First-principles data

At the PBEsol on r2SCAN geometries level, an extra Fe atom in amorphous SiO2 (mean over cells' lowest sites) (remark: not checked against measurements; a learned potential made the glass) shows a transition level ε(+2/+1) measured from the VBM of 2.15 eV, a transition level ε(+1/0) measured from the VBM of 3.13 eV and a transition level ε(0/-1) measured from the VBM of 4.56 eV.
At the rev-vdW-DF2//r2SCAN+rVV10 level, the removal of one surface atom as AlF3(g) on initially bare NiAl(110), after adsorbing 4.3 F per nm² (0.92 nm² cell) (remark: not checked against measurements; a rebuilt layer, which a real surface needn't reach; an upper bound) shows an energy required for removal at the least strongly held site found, any ligands being taken from the surface of 2.39 eV.
At the DFT (r2SCAN) level, interstitial H in amorphous In-Ga-Zn oxide (In:Ga:Zn = 4:2:3) (168-atom sample no. 4) (remark: a learned potential made the glass; not checked against measurements) shows a mean ΔE over all O sites (reference: most stable form found), charge +1 of 1.15 eV and a site-to-site energy standard deviation over all O sites, charge +1 of 0.39 eV.
At the RPBE on rescaled rev-vdW-DF2 geometries level, the Si-terminated NbSi2(10-12) slab with one Ni atom substituted for Si in its uppermost atomic plane (optimized geometry has Ni off its nominal site) (remark: the same calculation in rev-vdW-DF2 missed its lab check on pure metals) shows an E_f(Ni_Si) referenced to solid Si and FM bulk Ni of 1.10 eV and a solute segregation energy (zero at the corresponding site 4.1 Å deep, negative where this site is more stable) of -0.14 eV.
At the transition-state theory on HSE06-D3(BJ)//r2SCAN+rVV10 level, the reaction [C6H4N3]* + HfCl4 → Cl* + [C6H4N3]HfCl3 at a full inhibitor layer of benzotriazole (bound by benzotriazole + NH2* → C6H4N3* + NH3; 3.4 per nm²) on a-Si3N4 with an areal density of 4.3 per nm² for NH2 and 4.3 per nm² for NH (1.16 nm² surface unit cell, gas-phase pressure of 10 Pa) (remark: not checked against measurements; its edge-sharing tetrahedra may be unusually reactive; one patch of a glass that a learned potential made; the slab has a lower form; with estimated vibrations) shows an E_a(from adsorbed state, 250 °C) in the Arrhenius rate law of 1.79 eV, a lg(k/s⁻¹) for the reaction starting from the adsorbed state, 250 °C of -6.5, a log k_b (base 10, backward reaction, s⁻¹) at 250 °C of -1.9 and a log10 γ (γ = reaction probability per collision) at 250 °C of -16.6.
At the hybrid DFT (HSE06) level, F on O's site in amorphous InGaZnO4 (at an O site originally bonded to Ga at 1.86 Å, Zn at 1.97 Å, In at 2.21 Å, Fermi level at the conduction band minimum, against ½F2 and ½O2) (remark: a learned potential made the glass; not checked against measurements; one site in one model; includes a lasting rearrangement of the glass) shows a defect formation energy, q = -1 of 0.95 eV.
According to r2SCAN+rVV10, a freestanding Hf0.5Zr0.5O2 membrane with (101) faces and 4 cation layers, derived from the polar oIII polymorph (Pca2_1) (polar axis along c, alternating Hf and Zr planes, 1 OH⁻ adsorbed on the positive surface and 1 H⁺ on the negative surface per 37 Å² cell) (remark: the same calculation in HSE06 missed its lab check; sensitive to the arrangement of H; the k-mesh can miss a band edge) has an E_vac − E_VBM(bulk) at the positive polar surface of 6.19 eV and an IP (bulk VBM, P⁻ surface) of 6.40 eV.
According to RPBE//r2SCAN+rVV10, the reaction O-H* + O-Sn(NMe2)3* → (O)2Sn(NMe2)2* + HNMe2 (later ligand exchange; following O-H* + Sn(NMe2)4 → O-Sn(NMe2)3* + HNMe2; the grafted Sn is bonded to one O of the surface) on amorphous SiO2 with 4.1 OH per nm² (1.45 nm² cell) (remark: r2SCAN+rVV10 missed its lab check on barriers; one patch of a glass that a learned potential made) has an activation energy E_a of 0.28 eV, a reverse activation energy from the adsorbed products of 0.55 eV and an overall energy barrier including desorption (largest rise from any state to a later one) of 0.28 eV.
According to optB88-vdW//rev-vdW-DF2, CH2NH2(a) → CH2NH(a) + H(a) on the Si-terminated (111) face of NiSi2 (remark: the same calculation in rev-vdW-DF2 missed its lab check) has a transition-state energy relative to the adsorbed reactant of 1.00 eV.
At the transition-state theory on rev-vdW-DF2//r2SCAN+rVV10 level, the reaction AsH3(g) → AsH2* + H* (dissociative adsorption; AsH2 goes to the In atom and H to the P atom) at two bonded surface atoms (bare In and bare P) on clean InP(110) (1.47 nm² cell) (remark: r2SCAN+rVV10 missed its lab check on barriers) shows a log_10 r for barrier crossing from the gas phase (r in s⁻¹ per unoccupied site, p = 1 Torr, T = 400 °C) of -1.0, a log_10 r for barrier crossing from the gas phase (r in s⁻¹ per unoccupied site, p = 1 Torr, T = 550 °C) of -0.3, a log_10 r for barrier crossing from the gas phase (r in s⁻¹ per unoccupied site, p = 1 Torr, T = 700 °C) of 0.3, a log_10 k(400 °C) for barrier crossing by the adsorbed reactant (k in s⁻¹) of 5.2, a log_10 k(550 °C) for barrier crossing by the adsorbed reactant (k in s⁻¹) of 6.5 and a log_10 k(700 °C) for barrier crossing by the adsorbed reactant (k in s⁻¹) of 7.4.
According to r2SCAN+rVV10, the removal of one surface atom as SiBr2(g) on clean p(2×2)-reconstructed Si(100) surface with asymmetric (buckled) dimers after uptake of 1.7 Br atoms/nm² (1.18 nm² slab cell) (remark: not checked against measurements; an upper bound) has an energy required for removal at the least strongly held site found, any ligands being taken from the surface of 5.51 eV.
According to rev-vdW-DF2, CH3 adlayer on the W(110) surface (slab cell with a surface area of 1.14 nm²) (remark: lies above a mixture of thinner and denser layers in rev-vdW-DF2) has a Φ(θ = 11.4 nm⁻²) of 4.04 eV and an average net Bader charge on each adsorbate at 11.4 nm^-2 of -0.46 e.